Formula  Space group  Case  Functional  Remark  Result
InGaZnO4  P2/m  Li on Zn's site next to W on In's site, Ga and Zn ordered in rows, charge +2, on the In site with 6 O at 2.15 to 2.21 Å, atom: W with 6 O at 1.84 to 2.06 Å, part of the defect  r2SCAN ΔSCF  such values missed their lab check, which had only other elements  initial-state contribution to the W 4f core-level shift relative to substitutional W on the Ga site in charge state +3 -0.54 eV
cyclo[CCHCHCHCH]* ⟶ cyclo[CCCHCHCH]* + H* on Al3Ta(110) with Al termination  -  -  r2SCAN+rVV10//rev-vdW-DF2  not checked against measurements  reaction energy with each species adsorbed separately 0.51 eV
AlN (wurtzite), Sb content 8.33% of cation sites  -  stress-free, one quasi-random Al44Sb4N48 cell  r2SCAN+rVV10  not checked against measurements  unit-cell parameter a 3.141 Å; lattice constant c 5.092 Å
vitreous Al3O3N  -  reaction Al-N + H2O → Al-OH + H-N of one molecule with one Al-N bond, at one 1.87 Å bond picked for a low transition state, with the attacked Al bonded to 2 O and 2 N, and the leaving N to 4 Al at angles of 82°, 110° and 156° to the bond, with the molecule beside it, before it reacts  r2SCAN+rVV10  a learned potential made the glass; other bonds change too  distance between the attacked Al and the leaving N 1.94 Å; Al–O_mol distance at the attacked Al 1.99 Å; distance between the O of the molecule and the transferred H 0.99 Å; separation between the departing nitrogen and the hydrogen being transferred 2.52 Å
HZO  #7  missing zirconium atom (V_Zr), net spin 0 μB at charge -2 and 1 μB at charge -3, in a metastable form at charge -2  hybrid DFT (HSE06)  a lower electronic state was found; one charge is never the lowest (negative U); such values missed their lab check  relaxation energy in charge state -2, from the equilibrium geometry of charge state -3 2.36 eV; Huang–Rhys factor in charge state -2, starting from the geometry of charge state -3 43; effective vibrational energy ħΩ of the charge -2 state along the -2/-3 configuration coordinate 52 meV; effective vibrational energy ħΩ of the charge -3 state along the -2/-3 configuration coordinate 29 meV
a-In-Ga-O (cation ratio In:Ga = 2:1)  -  Ga atom (bonded to 4 O; 2.28 Å from the defect) at interstitial H (charge -1; as H on metal; nearest metals In at 1.8 Å, In at 2.2 Å, Ga at 2.3 Å, In at 2.6 Å and Ga at 3.5 Å)  HSE06 on r2SCAN geometries  such values missed their lab check; a learned potential made the glass; usually not the lowest form at this charge  ⁷¹Ga C_Q 34.7 MHz
C substituting for Si at the coincidence interface of B20 CoSi(001) with N-terminated TiN(111)  -  one solute atom per 1.15 nm², matched at 6:15 surface cells, rotated by 0°, TiN strained by 1.5% and -2.4%  DFT (r2SCAN)  this method missed its lab check; an idealized interface, with no sites tried inside the TiN; may not be fully relaxed; the host has moments that may be an artifact; the interface was relaxed in a higher electronic state  Rice-Wang embrittlement energy per solute atom, signed negative for embrittlers and positive for cohesion enhancers, solute ending up on the TiN fracture surface 1.69 eV; solute-induced change in the work of separation per unit area, with the solute left on the TiN fracture surface 0.24 J/m2
reaction cyclo[CCHCHCHCH]* → cyclo[CCCHCHCH]* + H* on Mo/Si-terminated tetragonal MoSi2(110)  -  -  RPBE//rev-vdW-DF2  not checked against measurements  reaction energy with each species adsorbed separately -0.45 eV
gaseous GaCl2(NMe2)⁺  -  doublet, cation of: dichloro(dimethylamido)gallium  ωB97X-D3(BJ)  -  zero point energy (ZPE) 2.281 eV
elementary step SiHCl3* → SiCl3* + H* over the silicon-terminated (021) facet of C49-phase TiSi2 (axis convention a < c < b)  -  -  optB88-vdW//rev-vdW-DF2  not checked against measurements  reaction energy with each species adsorbed separately -0.80 eV
interstitial N at the metastable form of the Σ5 (310)[001] symmetric tilt grain boundary in θ-CuAl2  -  one solute atom per 0.91 nm²  RPBE  not checked against measurements; a lower structure may exist  free-surface minus interface segregation energy per solute atom (Rice-Wang, negative = embrittling), with the solute at its as-cleaved surface site 0.69 eV
Ta2N  P-31m  Li on Ta's site, rich limits set by the pure elements or spontaneous vacancies, ignoring other compounds  optB86b-vdW on r2SCAN geometries  not checked against measurements  heat of solution of bulk lithium at the Ta-rich limit 0.96 eV; heat of solution of bulk lithium at the N-rich limit -0.58 eV
gas-phase reaction Hf(N(CH3)2)3Cp → Hf(N(CH3)2)3 + Cp  -  -  a collision-limit estimate on ωB97M(2)//PBE0-D3(BJ) with Lindemann falloff  not checked against measurements  upper bound on the rate constant as log10(k/s⁻¹), 300 °C, 100 Pa N2 -19.2
triniobium aluminide  #223  single Nb self-diffusion hop by the vacancy mechanism, 2.59 Å jump with fractional vector 0.5, 0, 0  DFT (PBEsol)  not checked against measurements; the lattice has imaginary phonons in one or more functionals  migration energy Em 0.32 eV
fluorinated m-ZrO2(-111) at a coverage of 18.0 F atoms nm⁻²  -  surface O atom (bonded to 3 Zr; 1.9 Å below the surface's top heavy atom; one of 3 alike)  HSE06 ΔSCF on r2SCAN+rVV10 geometries  its lab check passed, but had no case like this; the surface is metastable, as it has a lower form  O 1s core-electron binding energy (CEBE) relative to vacuum after calibration to a single measured line 538.18 eV; oxygen 1s core-electron binding energy shift (ΔCEBE) from the same level in the substrate 0.54 eV
electron-induced cleavage of a free RuH2(CO)2 molecule into neutral RuH2(CO), the CO⁺ fragment ion and 2 outgoing electrons  -  -  B2GP-PLYP-D3(BJ)//ωB97X-D3(BJ)  not checked against measurements  thermodynamic threshold energy at 0 K 15.79 eV
β-gallium oxide  #12  missing gallium atom (V_Ga), on the Ga site with 4 O neighbours at a mean 1.84 Å, net spin 1 μB at charge 0 and 2 μB at charge -1, in a metastable form at charge 0  DD-r2SCAN + one-dimensional multiphonon theory with HSE06 coupling  one charge is never the lowest (negative U); may be a broken-symmetry spin state; the host also self-traps holes; from an extrapolated curve; other routes probably dominate; such values missed their lab check badly, and real capture can be far faster  hole capture cross section by direct multiphonon emission at room temperature for the defect in charge state -1 4.9e-16 cm²
decomposition of surface-bound BHCl to surface-bound BCl and hydrogen adatom on Ir(111)  -  -  optB88-vdW//rev-vdW-DF2  the same calculation in rev-vdW-DF2 missed its lab check; the saddle is mainly another motion than the bond's breaking  intrinsic activation energy of the surface step, from the adsorbed reactant 0.16 eV
single Sb adatom on a freestanding 1T-PtS2 monolayer  -  -  hybrid DFT (HSE06)  such sites, shapes and spins missed their lab check  total magnetic moment (spin only) in charge state +2 1 Bohr magnetons; nearest-neighbour Sb–S distance in charge state +2 2.53 Å; perpendicular height of the Sb atom above the sheet's outermost atomic plane for q = +2 1.93 Å; Bader charge on Sb (q = +2) 1.08 e; total magnetic moment (spin only) in charge state +1 2 Bohr magnetons; nearest-neighbour Sb–S distance in charge state +1 2.47 Å
CH3Cl adsorbed on W(110)  -  -  optB88-vdW//rev-vdW-DF2  the same calculation in rev-vdW-DF2 missed its lab check on binding energies  Gibbs adsorption energy within the harmonic approximation at 200 °C and 10 Pa 0.42 eV; Gibbs adsorption energy within the harmonic approximation at 300 °C and 10 Pa 0.63 eV; Gibbs adsorption energy within the harmonic approximation at 400 °C and 10 Pa 0.84 eV
a-In-Zn-O (cation ratio In:Zn = 2:1)  -  In atom (bonded to 5 O; 3.21 Å from the defect) at interstitial H (charge +1; as a hydroxyl; nearest metals Zn at 2.7 Å, In at 2.7 Å, In at 2.9 Å, Zn at 3.0 Å and In at 3.2 Å)  DFT (r2SCAN)  such values missed their lab check, which had only other elements; a learned potential made the glass  ¹¹⁵In quadrupolar coupling constant C_Q 210 MHz; EFG tensor asymmetry 0.70
a-In-Zn-O (cation ratio In:Zn = 1:1)  -  O atom (bonded to 2 In and 2 Zn; 2.92 Å from the defect) at interstitial H (charge -1; as H on metal; nearest metals Zn at 1.7 Å, In at 1.8 Å, Zn at 2.7 Å, Zn at 2.8 Å and Zn at 2.8 Å)  DFT (r2SCAN)  such values missed their lab check; a learned potential made the glass; usually not the lowest form at this charge  ¹⁷O C_Q -1.85 MHz; EFG tensor asymmetry 0.66
zinc-blende ZnS  F-43m  Sn on Zn's site, net spin 1 μB at charge +1 and 0 μB at charge 0  DD-r2SCAN  such values missed their lab check  Eem for electron capture at q = +1 (vertical, if radiative) 1.21 eV; vertical electron photoionization energy of the defect in charge state 0 2.48 eV; vertical photoluminescence energy for hole capture at charge 0 1.46 eV; vertical optical transition energy for hole ionization at q = +1 2.73 eV
gaseous Pb(OH)3  -  name: trihydroxolead  ωB97M-V without VV10//ωB97X-D3(BJ)  not checked against measurements  electronic contribution to the mean static polarizability 9.55 Å3
H-terminated Si(110) (one H per top-layer Si atom)  -  O atom (in ClMoO2; bonded to Mo; one of 2 alike) of the adsorbed product of the step Si-H* + MoO2Cl2 → Si-MoO2Cl* + HCl, coverage 0.80 per nm²  HSE06 ΔSCF on r2SCAN+rVV10 geometries  not checked against measurements; the product may have lower forms; less sure, as electrons probably drifted into a level that the hole pulls down  ΔEB(O 1s) relative to Mo-bonded O in MoO2Cl2 gas -3.03 eV
bare ruthenium(0001)  -  MoCl5 adsorbed on a full inhibitor layer of pyridine (bound by pyridine → pyridine*; 2.5 per nm²), less one molecule per cell,, 1.57 nm² cell  transition-state theory on r2SCAN+rVV10  not checked against measurements; with estimated vibrations  activation energy of non-dissociative desorption at 400 °C (Arrhenius) 5.91 eV; log10 of the pre-exponential factor for molecular desorption in s⁻¹ at 400 °C 18.6; log10 of the molecular desorption rate constant in s⁻¹ at 250 °C -38.3; log10 of the molecular desorption rate constant in s⁻¹ at 400 °C -25.6; log10 of the molecular desorption rate constant in s⁻¹ at 550 °C -17.6
free pair of neutral magnesium and lead atoms  -  lowest electronic state found, spin-unrestricted  scalar-relativistic r2SCAN  -  ⟨S²⟩ at 0.6 Å 0.00; ⟨S²⟩ at 0.7 Å 0.00; ⟨S²⟩ at 0.8 Å 0.57; ⟨S²⟩ at 0.9 Å 0.48; ⟨S²⟩ at 1 Å 2.01; ⟨S²⟩ at 1.1 Å 2.01
amorphous indium gallium zinc oxide with an atomic ratio of In:Ga:Zn = 5:1:6  -  O atom (bonded to 3 In and 1 Zn at 2.06 to 2.27 Å), defect-free, quenched sample 1  LAK on r2SCAN geometries  such values missed their lab check; a learned potential made the glass  ¹⁷O C_Q -0.89 MHz
gas-phase reaction Cu(acac)2 + Zn(C2H5)2 → Cu(C2H5)(acac) + Zn(C2H5)(acac)  -  acac: acetylacetonate  ωB97X-D3(BJ)  -  activation entropy ΔS‡ at 298 K and 1 bar for the doublet pathway from isolated reactants -197.9 J/(mol K); ZPVE term in the enthalpy barrier for the doublet channel with respect to infinitely separated reactants 2.1 kJ/mol
bare Mo(110)  -  surface Mo atom (bonded to 10 Mo, and to O of the adsorbate; 0.1 Å above the adsorbate-free surface's top heavy atom; one of 3 alike) beside reacted MoO2Cl2 (split into ClMo (on Mo), 2 × O (on Mo) and Cl (on Mo)), coverage 0.89 per nm²  r2SCAN ΔSCF on r2SCAN+rVV10 geometries  its lab check passed, but had no case like this; other products may be lower  Mo 3d5/2 core-level binding energy relative to EF (calibrated against one experimental peak) 227.99 eV; molybdenum 3d5/2 core-electron binding energy shift (ΔCEBE) from the same level in the substrate 0.09 eV; initial-state component of the Mo 3d5/2 binding energy shift with respect to the substrate line 0.23 eV; Mo 3d5/2 core-level shift from the substrate line (final-state part only) -0.14 eV
SiBCN (amorphous, 8 at% H, model formula Si28B24N54C8H10)  -  reaction B-N + H2O → B-OH + H-N of one molecule with one B-N bond, at one 1.45 Å bond picked for a low transition state, with the attacked B bonded to 3 N, and the leaving N to 1 H and 2 B at angles of 104° and 118° to the bond, at the transition state  r2SCAN+rVV10  the glass is a bond-switching model; the attacked bond doesn't fully break  net Bader charge of the boron atom under attack 2.29 e; net Bader charge on the departing N -1.90 e; Bader charge of the oxygen from the molecule -1.33 e; QTAIM charge of the transferred H atom 0.59 e
α-cristobalite SiO2(101) with 4.9 F per nm²  -  etch step (*O)SiF3 + CH3F(g) → *OCH3 + SiF4(g) (CH3F breaking the last Si-O back bond; once the site has reacted with 2 HF), 1.63 nm² cell  ωB97M-V//r2SCAN+rVV10 with a CCSD(T) cluster correction  not checked against measurements  pre-reaction adsorption energy, negative for a bound state -0.41 eV; reaction energy from the separated reactants to the separated products -0.28 eV; reaction energy to the adsorbed products, referenced to the separated reactants, excluding desorption -0.47 eV; reaction energy of the product desorption step 0.19 eV